DFT results

[r²SCAN] RbOH·H2O (space group Cmc21) (remark: without LO-TO splitting): highest optical phonon frequency at Γ = 3704 cm^-1
[r²SCAN] SrGe2P2 (space group P42mc) (remark: without LO-TO splitting): highest optical phonon frequency at Γ = 369 cm^-1
[r2SCAN+rVV10] Cd5Se4S (space group P3m1) (remark: without LO-TO splitting): highest optical phonon frequency at Γ = 290 cm^-1
[r²SCAN] Eu(SO4)(OH) (space group P21/c) (remark: without LO-TO splitting): highest optical phonon frequency at Γ = 3676 cm^-1